Simulation summary

SnS, doped with 10^16.5 cm⁻³ Na and 10^19.4 cm⁻³ Pb, grown at 350 °C with anion share 1 was studied in VASP (PBEsol with hybrid band edges) (remark: an upper limit), where its log10 of the compensating charge per cm³ equals 12. a crystal of WS₂ with niobium doping of 10^20.32 per cm³, thermally annealed at 600 °C following 1050 °C growth at anion share 0.6 under hydrogen at 10^−3.5 bar was studied in HSE06 defect energies in mass action (remark: hydrogen from H2 or its compound with the anion, whichever gives it the lower chemical potential; an upper limit), where its log10 of the compensating charge per cm³ equals 12. Within our DFT code (r2SCAN), Cu₂O with Na impurities at 10^20.5 cm⁻³, grown at 1100 °C under conditions corresponding to 0.55 on a scale from anion-poor (0) to anion-rich (1) is found to have a log10 of the compensating charge per cm³ of 17.31. CuGaO₂:Mg (N_Mg = 10^19.6 cm⁻³, T_growth = 600 °C, anion share = 0.6, Cu share = 1) was studied in our DFT code (r2SCAN) (remark: an upper limit), where its log10 of the compensating charge per cm³ equals 12. Within VASP (PBEsol), a crystal of WSe₂ with niobium doping of 10^19.6 per cm³, thermally annealed at 425 °C following 900 °C growth at anion share 0.3 under hydrogen at 10^−3.5 bar (remark: an upper limit) is found to have a log10 of the compensating charge per cm³ of 12. Within VASP (PBEsol), 900 °C-grown Ge with 10^20/cm³ Ga doping (remark: an upper limit) is found to have a log10 of the compensating charge per cm³ of 12. Within our DFT code (r2SCAN), MoS₂ with Nb impurities at 10^19.78 cm⁻³, grown at 400 °C under conditions corresponding to 0.3 on a scale from anion-poor (0) to anion-rich (1) (remark: an upper limit) is found to have a log10 of the compensating charge per cm³ of 12. InP with Mg impurities at 10^15.5 cm⁻³, grown at 600 °C under conditions corresponding to 0.7 on a scale from anion-poor (0) to anion-rich (1) was studied in our DFT code (r2SCAN) (remark: an upper limit), where its log10 of the compensating charge per cm³ equals 12.